Computed values

crystal  symmetry  functional  result
Ba₂BiAt  R3̄m  r²SCAN shifted to the HSE06 gap+SOC  refractive index at long wavelengths 2.72; electronic permittivity 7.37; refractive index at 589 nm 2.82; birefringence at long wavelengths 0.041; birefringence at 589 nm 0.353; onset of direct absorption at 1 per μm 1.19 eV
YScPd₂Al₄  Amm2  r2SCAN  permittivity at 633 nm (ε1) -2.7; permittivity at 633 nm (ε2) 19